{"formula": "ScZrNiRu", "sg": "Pmmm", "xc": "r²SCAN", "wavelength of the reflectance dip [nm]": 540, "R at the reflectance dip [%]": 45}
{"formula": "GdNiAl4Ge2", "sg": "R-3m", "xc": "r²SCAN", "Drude plasma frequency [eV]": 3.24, "Fermi velocity vF (rms) [×10⁵ m/s]": 6.71, "interconnect figure of merit ρλ [×10⁻¹⁶ Ω m²]": 33.2, "min. plasma freq. [eV]": 1.96, "maximum plasma frequency [eV]": 3.72, "ρ0λ along the best axis [×10⁻¹⁶ Ω m²]": 25.2}